Cu₂Ti₄O in Fd3̄m, (100) slab, terminated by a half layer of Ti₂O₂ over 2 Cu by r2SCAN => outer atoms move out from slab middle (Ti) -0.12 Å, outer atoms move out from slab middle (O) -0.31 Å
Ga2Ti7O6 in C2/m, dilute V solute by r2SCAN (remark: it replaces Ti; with a chemical potential of -1.1 eV for the replaced atom) => heat of solution from its element -0.14 eV
In₅Y₃ in Cmcm, (111) slab, terminated by Y over Y and 2 In by r2SCAN => work function 3.58 eV
BiCuPdSe3 in P212121, interstitial Se, in the growth that favours it most by r2SCAN with HSE06 band edges => formation energy with Fermi level in mid gap 1.89 eV